[r²SCAN] tetragonal Nb₂Zr(0 0 1) slab (I4/mmm): r2SCAN-calculated fluorine adsorption energy ΔE_F = -2.525 eV
[r²SCAN] τ-MnAl (P4/mmm), (101) surface: r2SCAN-calculated fluorine adsorption energy ΔE_F = -1.384 eV
[r²SCAN] hexagonal AlTa₄C₃(101̄0) slab (P6₃/mmc): r2SCAN-calculated fluorine adsorption energy ΔE_F = -1.993 eV
[r²SCAN] monoclinic Ti₉O₂N₄ (C2/m), slab: large (remark: −2.49 eV on another face): r2SCAN-calculated fluorine adsorption energy ΔE_F = -2.276 eV
[r²SCAN] orthorhombic TcNb₂Zr(1 1 2) slab (Immm): r2SCAN-calculated fluorine adsorption energy ΔE_F = -2.356 eV
[r²SCAN] orthorhombic IrFe₅(0 1 0) slab (Cmmm), slab: large: r2SCAN-calculated fluorine adsorption energy ΔE_F = -1.485 eV
[r²SCAN] Ti₂GeC MAX phase(101̄0) slab (P6₃/mmc): r2SCAN-calculated fluorine adsorption energy ΔE_F = -1.762 eV
[r²SCAN] hexagonal Ga₂Fe₆B(101̄0) slab (P6̄2m): r2SCAN-calculated fluorine adsorption energy ΔE_F = -1.123 eV
[r²SCAN] SnNb₂C MAX phase(0001) slab: r2SCAN-calculated fluorine adsorption energy ΔE_F = -2.352 eV
[r²SCAN] tetragonal Au₈Cu₄Y(1 0 0) slab (I4/mmm), slab: large: r2SCAN-calculated fluorine adsorption energy ΔE_F = -1.626 eV
[r²SCAN] tetragonal Nb₇BaO₉(0 0 1) slab (P4/mmm): r2SCAN-calculated fluorine adsorption energy ΔE_F = -1.858 eV
[r²SCAN] hexagonal Al₂FeZr₆(101̄0) slab (P6̄2m), slab: large: r2SCAN-calculated fluorine adsorption energy ΔE_F = -3.125 eV
[r²SCAN] orthorhombic Al₂ZnPt₅(1 1 1) slab (Cmmm), slab: large: r2SCAN-calculated fluorine adsorption energy ΔE_F = -1.417 eV
[r²SCAN] CoNi (R-3m), (0001) surface: r2SCAN-calculated fluorine adsorption energy ΔE_F = -0.822 eV
[r²SCAN] cubic Zr₃₂C₃₁(1 0 0) slab (Pm3̄m): r2SCAN-calculated fluorine adsorption energy ΔE_F = -3.016 eV
[r²SCAN] tetragonal Nb₄AcO₆(0 0 1) slab (P4/mmm): r2SCAN-calculated fluorine adsorption energy ΔE_F = -3.242 eV